Computed values

compound & symmetry & system & theory & E$_{vac}$ − E$_{VBM}$ [eV] \\
\hline
ordered LiTa$_{0.125}$Nb$_{0.875}$O$_{3}$ & R3, rhombohedral & (10$\bar{1}$0)-oriented surface, outermost layer 4 O, subsurface Li$_{4}$Nb$_{4}$O$_{4}$, from the bulk band edges & HSE & 9.08 \\